When WFePtNi (P4mm, no. 99) is calculated with DFT (PBEsol), the net magnetization is 0.8 μB/atom.